PBEsol gives the (010) surface plane of Ca2Zn3In [Cm, #8] (thickness t = 9.1 Å) a surface energy of 0.99 J/m2. PET-OMat-S (machine-learned potential) predicts that the (110) surface plane of FeCoPt4Ni4 [P4mm, #99] (thickness t = 3.8 Å) has a surface energy of 2.10 J/m2. HSE06 predicts that the (110) surface plane of ordered Sr0.5Ca1.5Zn [P4mm, #99] (thickness t = 7.9 Å) (remark: doubtful: it includes the strain energy of another functional's geometry) has a surface energy of 0.52 J/m2. HISS+SOC predicts that the (010) surface of La2AlSi [Pmc21] (12.1 Å film) (remark: doubtful: it includes the strain energy of another functional's geometry) has a surface energy of 1.18 J/m2.